Simulation summary

hybrid DFT (HSE06) predicts that Ca at the Al position in α-Al2O3 in R-3c (charge 0, spin 1/2, about C1 symmetry, nucleus: Al with 6 O at 1.80 to 2.15 Å, 1.86 Å from the atom with the most spin) has a quadrupole coupling eQVzz/h of ²⁷Al of -6.51 MHz, a field-gradient asymmetry η of 0.77, a net spin on the atom (in its Voronoi cell) of -0.007 electrons, a net s spin on the atom (in its PAW sphere) of -0.003 electrons, a net p spin on the atom (in its PAW sphere) of -0.004 electrons and a net d spin on the atom (in its PAW sphere) of -0.001 electrons.
DD-PBE0 on HSE06 geometries gives C on N's site next to Li on Al's site in wurtzite AlN in P63mc (charge 0, spin 1/2, about Cs symmetry, nucleus: Al with 3 N at 1.87 to 1.89 Å and 1 C at 2.21 Å, 2.21 Å from the atom with the most spin, mean of 2 alike) (remark: this charge is never the stable one) a quadrupole coupling eQVzz/h of ²⁷Al of 13.1 MHz and a net spin on the atom (in its Voronoi cell) of 0.052 electrons.